Q: What does HSE06 on r2SCAN geometries give for a Ga atom (bonded to 4 O; 2.51 Å from the defect) at interstitial H (charge +1; as a hydroxyl; nearest metals Ga at 2.5 Å, Ga at 2.5 Å, Zn at 2.6 Å, In at 2.9 Å and In at 3.2 Å) in low-density amorphous InGaZnO<sub>4</sub> (4.75 g/cm³) (remark: such values missed their lab check; a learned potential made the glass; the structure isn't a minimum in HSE06)?
A: The ⁷¹Ga C_Q is 16.9 MHz.

Q: What does LAK on r2SCAN geometries give for a Ga atom (bonded to 5 O; 3.67 Å from the defect) at an O vacancy holding two H (charge 0; as two H on metals; the missing O was bonded to 3 In; nearest metals In at 2.1 Å, In at 2.1 Å, In at 2.1 Å, Ga at 3.2 Å and Zn at 3.7 Å) in a-In–Ga–Zn–O with cation ratio In:Ga:Zn = 1:2:1 (remark: such values missed their lab check; a learned potential made the glass)?
A: The ⁷¹Ga C_Q is -11.2 MHz.

Q: What does HSE06 on r2SCAN geometries give for a Ga atom (bonded to 4 O; 3.44 Å from the defect) at interstitial H (charge +1; as a hydroxyl; nearest metals In at 2.4 Å, Ga at 2.6 Å, In at 2.7 Å, In at 2.9 Å and Ga at 3.2 Å) in amorphous In-Ga mixed oxide with a molar In-to-Ga ratio of 3:1 (remark: such values missed their lab check; a learned potential made the glass)?
A: The ⁷¹Ga C_Q is 18.4 MHz.

Q: What does HSE06 on r2SCAN geometries give for a Ga atom (bonded to 4 O; to 5 O without the defect; 3.67 Å from the defect) at interstitial H (charge +1; as a hydroxyl; nearest metals Zn at 2.4 Å, Zn at 2.4 Å, Zn at 2.5 Å, Ga at 2.6 Å and Ga at 2.7 Å) in amorphous Ga-Zn mixed oxide with a molar Ga-to-Zn ratio of 1:1 (remark: such values missed their lab check; a learned potential made the glass; includes a lasting rearrangement of the glass)?
A: The ⁷¹Ga C_Q is 11.6 MHz.

Q: What does LAK on r2SCAN geometries give for a Ga atom (bonded to 4 O at 1.81 to 1.86 Å) in amorphous Ga2O3 (defect-free, quenched sample 3) (remark: such values missed their lab check; a learned potential made the glass; the sign means little, as η is near 1)?
A: The ⁷¹Ga C_Q is 17.2 MHz.

Q: What does LAK on r2SCAN geometries give for a Ga atom (neighbours O at 1.83, 1.83 and 1.87 Å; H at 1.61 Å; nearest metal Zn at 2.89 Å; 1.61 Å from the defect) at interstitial H (charge -1; as H on metal; nearest metals Ga at 1.6 Å, Zn at 2.0 Å, Zn at 2.8 Å, Zn at 2.9 Å and Zn at 3.1 Å) in amorphous Ga-Zn mixed oxide with a molar Ga-to-Zn ratio of 1:5 (remark: such values missed their lab check; a learned potential made the glass; usually not the lowest form at this charge; includes a lasting rearrangement of the glass)?
A: The ⁷¹Ga C_Q is 11.4 MHz and the electric field gradient asymmetry parameter is 0.55.

Task: estimate the r2SCAN result for a Ga atom (bonded to 5 O; 3.75 Å from the defect) at an O vacancy (charge +2; the missing O was bonded to 1 In and 2 Ga; nearest metals Ga at 1.7 Å, Ga at 1.9 Å, In at 2.2 Å, In at 3.2 Å and Ga at 3.5 Å) in amorphous In-Ga mixed oxide with a molar In-to-Ga ratio of 1:2 (remark: such values missed their lab check; a learned potential made the glass).
Answer: ⁷¹Ga C_Q 14.9 MHz and electric field gradient asymmetry parameter 0.52

Q: What does HSE06 on r2SCAN geometries give for a Ga atom (bonded to 5 O; to 6 O without the defect; 3.89 Å from the defect) at interstitial H (charge -1; as a hydroxyl; nearest metals Ga at 2.4 Å, Ga at 2.4 Å, Ga at 2.5 Å, In at 2.7 Å and In at 2.9 Å) in a-In–Ga–Zn–O with cation ratio In:Ga:Zn = 1:4:1 (remark: such values missed their lab check; a learned potential made the glass; metals trap two of the electrons, and in HSE06 such forms are almost never as stable as charge +1; includes a lasting rearrangement of the glass)?
A: The ⁷¹Ga C_Q is -24.3 MHz.

Task: estimate the r2SCAN result for a Ga atom (bonded to 4 O; 3.95 Å from the defect) at an O vacancy (charge +2; the missing O was bonded to 3 In; nearest metals In at 2.1 Å, In at 2.2 Å, In at 2.6 Å, In at 2.7 Å and Zn at 3.6 Å) in a-In–Ga–Zn–O with cation ratio In:Ga:Zn = 3:1:2 (remark: such values missed their lab check; a learned potential made the glass).
Answer: ⁷¹Ga C_Q -18.0 MHz and electric field gradient asymmetry parameter 0.08

Task: estimate the LAK on r2SCAN geometries result for a Ga atom (bonded to 4 O; 3.93 Å from the defect) at an O vacancy holding two H (charge 0; as two H on metals; the missing O was bonded to 1 Ga and 3 Zn; nearest metals Zn at 1.6 Å, Ga at 1.9 Å, Zn at 1.9 Å, Zn at 3.0 Å and Zn at 3.2 Å) in amorphous Ga-Zn oxide (Ga:Zn = 1:2) (remark: such values missed their lab check; a learned potential made the glass).
Answer: ⁷¹Ga C_Q 30.2 MHz

Q: What does HSE06 on r2SCAN geometries give for a Ga atom (bonded to 5 O; 2.59 Å from the defect) at an O vacancy (charge +2; the missing O was bonded to 1 In and 2 Ga; nearest metals Ga at 2.1 Å, In at 2.4 Å, Ga at 2.6 Å, In at 3.3 Å and In at 3.3 Å) in amorphous In-Ga mixed oxide with a molar In-to-Ga ratio of 2:1 (remark: such values missed their lab check; a learned potential made the glass)?
A: The ⁷¹Ga C_Q is -21.5 MHz.

Q: What does LAK on r2SCAN geometries give for a Ga atom (bonded to 4 O; 3.29 Å from the defect) at interstitial H (charge -1; as H on metal; nearest metals In at 1.8 Å, In at 1.9 Å, Zn at 3.1 Å, In at 3.3 Å and Ga at 3.3 Å) in a-In–Ga–Zn–O with cation ratio In:Ga:Zn = 4:1:1 (remark: such values missed their lab check; a learned potential made the glass; usually not the lowest form at this charge)?
A: The ⁷¹Ga C_Q is -11.1 MHz.

Q: What does HSE06 on r2SCAN geometries give for a Ga atom (bonded to 4 O; 3.58 Å from the defect) at interstitial H (charge +1; as a hydroxyl; nearest metals Zn at 2.5 Å, In at 2.7 Å, Zn at 2.8 Å, Ga at 3.0 Å and Zn at 3.0 Å) in a-In–Ga–Zn–O with cation ratio In:Ga:Zn = 1:3:2 (remark: such values missed their lab check; a learned potential made the glass)?
A: The ⁷¹Ga C_Q is 8.9 MHz.

Q: What does HSE06 on r2SCAN geometries give for a Ga atom (bonded to 5 O; 3.37 Å from the defect) at interstitial H (charge -1; as H on metal; nearest metals In at 1.9 Å, In at 2.3 Å, In at 2.7 Å, In at 3.2 Å and Ga at 3.4 Å) in amorphous In-Ga oxide (In:Ga = 1:1) (remark: such values missed their lab check; a learned potential made the glass; usually not the lowest form at this charge)?
A: The ⁷¹Ga C_Q is -11.3 MHz.

Q: What does HSE06 on r2SCAN geometries give for a Ga atom (bonded to 5 O at 1.80 to 2.34 Å) in a-In–Ga–Zn–O with cation ratio In:Ga:Zn = 1:3:6 (defect-free, quenched sample 1) (remark: such values missed their lab check; a learned potential made the glass)?
A: The ⁷¹Ga C_Q is 24.3 MHz.

Task: estimate the r2SCAN result for a Ga atom (neighbours O at 1.82, 1.83 and 1.85 Å; H at 1.68 Å; nearest metal Zn at 2.91 Å; 1.68 Å from the defect) at an O vacancy holding one H (charge +1; as H on metal; the missing O was bonded to 1 Ga and 2 Zn; nearest metals Ga at 1.7 Å, Zn at 1.9 Å, Zn at 2.9 Å, Ga at 3.4 Å and Zn at 3.4 Å) in a-In–Ga–Zn–O with cation ratio In:Ga:Zn = 1:1:4 (remark: such values missed their lab check; a learned potential made the glass; the sign means little, as η is near 1).
Answer: ⁷¹Ga C_Q 10.0 MHz and electric field gradient asymmetry parameter 0.93